C15 Al₂Ca in Fd3̄m, #227 | r2SCAN | formation energy -0.36 eV/atom [experiment: formation enthalpy = -100 kJ/mol]
NiPtRu₂ in P3m1, #156 | LDA (remark: doubtful: it includes the strain energy of another functional's geometry) | formation energy 0.08 eV/atom